First-principles data

crystal, space group, method, Pugh ratio (K/G), longitudinal wave speed cL [km/s], S-wave velocity VS [km/s], average sound velocity [km/s], Debye characteristic temperature [K], theoretical minimum κL [W/mK]
Ba2N2Se, C2/c, r2SCAN+rVV10, 1.80, 3.95, 2.23, 2.49, 251, 0.54